First-principles data

C2H6MnO6S (Fddd, orthorhombic) / r2SCAN+U+rVV10 / manganese 3d occupation number per atom 5.2 / DOS-weighted average of E − E_VBM over occupied Mn 3d states -1.80 eV / hydrogen 1s occupation number per atom 0.6 / DOS-weighted average of E − E_VBM over occupied H 1s states -5.85 eV / carbon 2p occupation number per atom 2.8 / DOS-weighted average of E − E_VBM over occupied C 2p states -5.70 eV
Zn4PtPdTi2 (P-4m2, tetragonal) / r2SCAN / zinc 3d occupation number per atom 10 / DOS-weighted average of E − E_F over occupied Zn 3d states -7.50 eV
CuNi2Mg3 (Cmmm, orthorhombic) / r2SCAN / nickel 3d occupation number per atom 9.1 / DOS-weighted average of E − E_F over occupied Ni 3d states -1.57 eV / copper 3d occupation number per atom 9.9 / DOS-weighted average of E − E_F over occupied Cu 3d states -3.30 eV
SnPd5 (Cmme, orthorhombic) / r2SCAN / palladium 4d occupation number per atom 9.4 / DOS-weighted average of E − E_F over occupied Pd 4d states -2.57 eV / tin 5s occupation number per atom 1.3 / DOS-weighted average of E − E_F over occupied Sn 5s states -8.11 eV / tin 5p occupation number per atom 2.5 / DOS-weighted average of E − E_F over occupied Sn 5p states -4.13 eV